Computed values

crystal & symmetry & system & functional & remark & result & experiment \\
\hline
tetragonal YC2 & I4/mmm & +2% uniaxial strain along [110], other dimensions held & HISS & - & average DOS within approximately ±0.2 eV of the Fermi level 0.218 states/eV per atom; ⟨v$_{F}$⟩ 10.69 10⁵ m/s; energy relative to the unstrained structure 3.569 meV/atom; uniaxial stress (tension positive) 4.012 GPa & - \\
HfHgSe2 & P3m1 & - & M06-2X & - & theoretical minimum vertical band gap 2.814 eV & - \\
Lu$_{2}$Ni$_{2}$GeSi & P$\bar{6}$m2, #187 & cell parameters taken from La$_{2}$Ni$_{2}$GeSi & hybrid DFT (HSE06) & - & theoretical band-gap energy 0.00 eV & - \\
HfSnS$_{2}$Se$_{2}$ & Cm, #8 & - & GAM & doubtful: it includes the strain energy of another functional's geometry & enthalpy of formation -0.54 eV per atom & - \\
hexagonal diamond Si & P63/mmc & - & B3LYP & - & theoretical minimum vertical band gap 2.322 eV & Si (Fd-3m): smallest direct gap 3.5 eV (single crystal, approximate) \\
SrPbHf2O6 & Imm2 & +2% uniaxial strain along [001] & r2SCANh & - & theoretical band-gap energy 4.65 eV & - \\
BaMgAu & P$\bar{6}$m2, #187 & - & hybrid DFT (HSE06) & without LO-TO splitting & highest phonon wavenumber at q = 0 (without LO–TO splitting) 210 1/cm & - \\
CsNaMg2As2 & P4mm & - & DFT (LDA) & - & enthalpy of formation -0.65 eV per atom & - \\
cubic boron nitride & - & uniaxially strained by -0.5% along [111] & DFT (r2SCAN) & - & lattice constant a 3.608 angstrom; density 3.509 g/cm^3; average nearest-neighbor distance 1.557 angstrom; minimum distance from N to its nearest neighbors 1.557 angstrom; first-shell N bond distance (max.) 1.564 angstrom; mean transverse normal strain 0.038 % & BN (zinc blende, F-43m): a = 3.615 Å (high-pressure form); unstrained BN (cubic, zincblende, F-43m): density 3.48 g/cm³ (theoretical density) \\
SrErIr4 & F-43m & - & DFT (r2SCAN) & - & average DOS within approximately ±0.2 eV of the Fermi level 1.020 states/eV per atom; spin polarisation near the Fermi level -13.29 %; Voigt–Reuss–Hill shear modulus 63.49 GPa; VRH Young's modulus 171.2 GPa; second-order elastic constant C$_{11}$ 255.1 GPa; second-order elastic constant C$_{12}$ 154.0 GPa & - \\
Tl$_{2}$ZnSiTe$_{4}$ & I$\bar{4}$2m, #121 & - & AM05+SOC & - & theoretical band-gap energy 0.34 eV & - \\
Ba4SrTe5 & R-3m & +3.6% uniaxial strain along [0001], other dimensions held & hybrid DFT (HSE06) & - & minimum optical phonon frequency ω$_{min}$ at the Γ point (imaginary modes negative) 31.66 1/cm & - \\
IrPSe & Pmn2$_{1}$, #31 & - & DFT-PBEsol & - & polycrystalline transverse sound velocity 3.189 km s⁻¹; Θ$_{D}$ (elastic) 412.1 K & - \\
LaPtZn & P$\bar{6}$m2, #187 & - & OFR2 & - & enthalpy of formation -0.90 eV per atom & - \\
TiHf$_{2}$NbC$_{4}$ & Pmm2, #25 & - & HISS & - & volume per atom 11.4 Å^3/atom & - \\
α-Sn & Fd-3m & +4.5% shear strain between [110] and [001] & WC & - & theoretical band-gap energy 0.00 eV & unstrained Sn (α, Fd-3m): band gap 0.0 eV (0 K) \\
ZnCd$_{3}$P$_{8}$ & P1, #1 & - & SevenNet-0 (machine-learned potential) & - & volume per atom 23.0 Å^3/atom & - \\
Mg2Cd3Se3Te2 & R3m & -2.4% uniaxial strain along [0001] & B1WC & - & theoretical band-gap energy 1.28 eV & - \\
In$_{4}$Al$_{3}$N$_{2}$Sb$_{5}$ & R3m, #160 & - & DFT (r2SCAN) & - & density 5.238 g/cm^3; average nearest-neighbor distance 2.459 angstrom; lattice constant a 4.190 angstrom; c-axis length 73.64 angstrom; average distance from the N site to its 4 nearest neighbors 2.343 angstrom & - \\
Cd2PbS2Te & Imm2 & - & hybrid DFT (HSE06) & - & minimum optical phonon frequency ω$_{min}$ at the Γ point (imaginary modes negative) 30.41 1/cm & - \\
InB$_{4}$NAs$_{4}$ & R3m, #160 & +2.4% equibiaxial strain in (10$\bar{1}$0) & DFT (r2SCAN) & - & volume per atom 14.8 Å^3/atom & - \\
Ni$_{3}$S & Cmcm, #63 & - & WC & - & average DOS within approximately ±0.2 eV of the Fermi level 0.910 states/eV per atom & - \\
Hf$_{2}$Pb & I4/mcm, #140 & - & DFT (r2SCAN) & - & density 13.57 g/cm^3; average nearest-neighbor distance 2.886 angstrom; lattice constant a 6.935 angstrom; c-axis length 5.743 angstrom; average distance from the Pb site to its 10 nearest neighbors 2.985 angstrom & - \\
CsRbHfCl$_{4}$Br$_{2}$ & I$\bar{4}$m2, #119 & - & DFT-PBEsol & - & volume per atom 31.3 Å^3/atom & - \\
PbN3Cl & P21/m & +2.4% uniaxial strain along [001], other dimensions held & hybrid DFT (HSE06) & - & theoretical band-gap energy 3.82 eV & - \\
MnAu$_{2}$Ga & Fm$\bar{3}$m, #225 & uniaxially strained by +2.4% along [110], zero transverse strain & DFT-PBEsol & - & minimum optical phonon frequency ω$_{min}$ at the Γ point (imaginary modes negative) 73.50 1/cm & - \\
K$_{2}$RbSc$_{3}$Te$_{6}$ & Cm, #8 & - & DFT-PBEsol & doubtful & conduction-band effective mass 0.65 m₀ & - \\
Li3AgGe2O6 & P21 & - & r2SCAN+D3(BJ) & - & volume per atom 11.7 Å^3/atom & - \\
Sc$_{2}$AlN$_{3}$ & I4/mmm, #139 & uniaxially strained by +1.5% along [001] & PET-MAD-S 1.6 (machine-learned potential) & without LO-TO splitting & highest phonon wavenumber at q = 0 (without LO–TO splitting) 707 1/cm & - \\
TiVC$_{2}$ & P6$_{3}$/mmc, #194 & - & DFT-PBEsol & - & minimum optical phonon frequency ω$_{min}$ at the Γ point (imaginary modes negative) 172.4 1/cm & - \\
double perovskite La$_{2}$FeCoO$_{6}$ & R$\bar{3}$, #148 & - & DFT-PBEsol & - & volume per atom 11.2 Å^3/atom & - \\
Ca$_{2}$Na$_{2}$SeTeF$_{2}$ & P4mm, #99 & - & HISS & - & incompressibility 45 GPa & - \\